r²SCAN predicts that Mn₃As (space group I4/mmm) has a (ρλ)_max (worst transport axis) of 13.5 ×10⁻¹⁶ Ω m² and a transport spin polarisation of 7 %.